The (110) surface of MnBiO$_{4}$ [I4$_{1}$/amd, tetragonal] (10.2 Å thick film) was studied in r2SCAN, where its net magnetic moment μ equals 0.33 Bohr magnetons per atom. Sc$_{2}$V$_{3}$O$_{8}$ [C2/m, monoclinic] was studied in TM, where its net magnetic moment μ equals 0.38 Bohr magnetons per atom.